Simulation summary

ScPS4 (space group P-1), at 300 K / r²SCAN+rVV10 / median free path (heat carriers): 34 nm / median speed (heat carriers): 2.6 km/s / median lifetime (heat carriers): 12 ps
ordered WTe1.5Se0.5 (space group Pm) / r²SCAN+rVV10 (remark: may be too low, without LO-TO splitting) / highest phonon frequency: 281 cm-1